Simulation summary

| compound | functional | remark | ε(0) |
|---|---|---|---|
| glassy YNbOx (Y:Nb = 64:36) | r2SCAN meta-GGA | a learned potential made the glass | 23.4 |
| glassy Zr-Y-Sr-Hf-O-N (cation ratio Zr:Y:Sr:Hf = 40:25:23:12, N/(N+O) = 0.48) | r2SCAN meta-GGA | a learned potential made the glass | 22.9 |
| glassy Si-La-Zr-O-N (cation ratio Si:La:Zr = 55:26:19, N/(N+O) = 0.35) | r2SCAN meta-GGA | a learned potential made the glass | 13.9 |
| glassy SiBAlOx (Si:B:Al = 62:21:17) | r2SCAN meta-GGA | a learned potential made the glass | 4.23 |